Computed values

SevenNet-l3i5 (machine-learned potential) gives S3Se3Sn4Zn2 (C2/m) a volume per atom of 23.9 Å³/atom.
vdW-DF gives Hf2NbTe6 (C2/m) (remark: doubtful: it includes the strain energy of another functional's geometry) an E_f of -0.62 eV per atom.
r²SCAN predicts that ordered AlAs0.375Sb0.625 (R3m) (12% unlike-species pairs, R3m ordering) has a volume per atom of 27.0 Å³/atom.
PBEsol predicts that Ga2GeN (P63/mmc) (12 GPa) has a density of states within about 0.2 eV of the Fermi energy of 0.310 states/eV per atom.
PBEsol gives MgCdSeTe (P3m1) (remark: doubtful: the k-mesh, or the interpolation on it, may be too coarse) a static dielectric constant κ of 9.5.
PET-OMat-S (machine-learned potential) predicts that NiPbPrRhSb (P4/nmm) has a lowest zone-center optical phonon frequency (negative if imaginary) of 41.13 cm-1.
HSE06 predicts that Nb2VPt (P42/mmc) (spins ferromagnetic) has a density of states within about 0.4 eV of the Fermi energy of 0.568 states/eV per atom, a spin polarization near the Fermi level of 0.06 % and a highest spin moment of any atom of 1.171 μ_B.
LDA gives AlCY (Cmcm) a density of states within about 0.2 eV of the Fermi energy of 0.142 states/eV per atom.
PBEsol gives CoFe (R-3m) (fixed FePt cell) a density of states within about 0.2 eV of the Fermi energy of 1.269 states/eV per atom, an average Fermi velocity of 2.580 10⁵ m/s, a spin polarization near the Fermi level of -74.26 %, a highest spin moment of any atom of 2.772 μ_B, a magnetocrystalline anisotropy energy (MAE, easy axis positive) of -0.294 meV per atom and a MAE density (easy axis if positive) of -3.484 MJ/m³. Measurements on unstrained Fe0.5Co0.5 (alloy) find a magnetic anisotropy constant of -0.0068 MJ/m³ (293 K, K1; composition in %). Measurements on unstrained CoFe (Pm-3m) find an ordered moment of 2.8 μB (for Fe, ordered alloy, approximate, neutron diffraction and magnetization).
PET-OMat-S (machine-learned potential) predicts that ordered Na0.5K2.5P (P3m1) (remark: without LO-TO splitting) has a maximum zone-center phonon frequency (no LO-TO splitting) of 187 cm-1.
PBEsol predicts that GaAlBP3 (Cm) has an incompressibility of 104 GPa.
rSCAN gives KMgBiF6 (P312) (at 3 GPa) a harmonic mean of the directional hole effective masses of 4.051 m_e.
PET-OMAD-S (machine-learned potential) predicts that AgZn5 (P-62m) has an incompressibility of 106 GPa.
MACE-MPA-0 (machine-learned potential) gives ordered Sn0.375Ge0.625S (Cm) (12% unlike-species pairs, Cm ordering) an E_f of -0.28 eV per atom.
PBEsol gives TaNbAu6Zn4 (P4/mmm) (at 10 GPa) a density of states within about 0.4 eV of the Fermi energy of 0.399 states/eV per atom.
vdW-DF3-opt1 gives Pt2S2Se4Sn (P3m1) (remark: doubtful: it includes the strain energy of another functional's geometry) an E_f of -0.42 eV per atom.